Computed values

Q: What does DFT (r2SCAN) give for Ag$_{4}$Pt$_{2}$GaSi [P$\bar{6}$m2] (fixed Mg$_{4}$Pt$_{2}$GaSi cell)?
A: The calculated band gap E$_{g}$ is 0.00 eV.